DFT results

DFT-PBEsol predicts that monoclinic MnMoFe2As4 (Pm) has a formation energy of -0.3 eV per atom.

MS-PBEl gives tetragonal FeSi5 (I4/mcm) a volume of 13 Å³ per atom.